First-principles data

CoFe (No. 65); DFT (PBE); net magnetic moment 2.11 μB per atom [experiment: CoFe (phase not stated): saturation moment per atom = 2.4 μB (293 K)]